ωB97M-V/C-PCM//B3LYP-D4 run on reaction in water in which HF, acting with H3PO4, cleaves the Si–N bond of a Si(CH3)2(NH2)-NHSiH3 cluster used to model SiCN, explicit solvation by 3 extra waters, 1 molar etchant in preassociated form, associative channel (remark: this method missed its lab check; the change with temperature is unreliable; ωB97M-V's Si-N barriers are far below those from measured etch rates) finished: log₁₀(k_TST/s⁻¹) per bond (80 °C, [preassociated etchant] = 1 M) = 8.2, log₁₀(k_TST/s⁻¹) per bond (160 °C, [preassociated etchant] = 1 M) = 7.6
HSE06 run on zinc-blende CdTe, Zr substituting for Cd (ZrCd), Δμi = 0 for all elements, relative to the elemental phases (remark: a hybrid suits this metal reservoir poorly; not checked against measurements) finished: formation energy for EF in the middle of the band gap = 0.23 eV, stable charge state q at midgap EF = 2 e, formation energy (charge +2, Fermi level at VBM) = -1.35 eV, formation energy (charge +1, Fermi level at VBM) = -0.55 eV, formation energy (charge 0, Fermi level at VBM) = 0.94 eV
LAK on r2SCAN geometries run on amorphous In-Ga oxide (In:Ga = 1:2), In atom (neighbours O at 2.10, 2.19, 2.20, 2.26 and 2.30 Å; H at 1.80 Å; nearest metal Ga at 3.03 Å; 1.8 Å from the defect) at an O vacancy with one H 2.3 Å away (charge -1; as H on metal; the missing O was bonded to 1 In and 3 Ga; the metals nearest to the vacant site are Ga at 1.6 Å, Ga at 1.7 Å, Ga at 2.3 Å, In at 2.7 Å and Ga at 3.3 Å) (remark: such values missed their lab check, which had only other elements; a learned potential made the glass; metals trap two of the electrons, and in HSE06 such forms are almost never as stable as charge +1) finished: ¹¹⁵In NQCC (C_Q) = -250 MHz, quadrupole asymmetry parameter η = 0.76
r2SCAN+rVV10 run on O vacancy close to the o-HfO2(100)/a-SiO2 heterointerface, 1.9 Å into the amorphous SiO2 from interface 1, total charge 0, reaction: Si-Si + H2 → Si-H + H-Si (remark: one path at one site in one model; may include a change elsewhere in the stack; not checked against measurements) finished: Ea,fwd = 2.39 eV